First-principles data

HSE run on monoclinic HfO₂ (space group No. 14), Lu incorporated on the Hf sublattice adjacent to Nb incorporated on the Hf sublattice, charge -1, spin 1/2, about C1 symmetry, nucleus: Nb with 7 O at 2.00 to 2.27 Å, part of the defect and with the most spin (remark: transition-metal guests' couplings missed their lab check; the orbital term is left out, and may be large) finished: axial part (A∥ − A_iso)/2 of the niobium-93 hyperfine tensor = 94.6 MHz
r2SCAN on HSE06 geometries run on cubic diamond (C), Nb at a substitutional site, charge 0, spin 1/2, about D2d symmetry, nucleus: Nb with 12 C at 1.89 to 2.59 Å, part of the defect and with the most spin (remark: transition-metal guests' couplings missed their lab check; the orbital term is left out, and may be large; in a test radical the isotropic part was over 25% off the all-electron value) finished: axial part (A∥ − A_iso)/2 of the niobium-93 hyperfine tensor = -67.0 MHz